First-principles data

With DFT (LDA), we obtain for Al2CuNi (Cmme) a calculated band gap of 0.0 eV.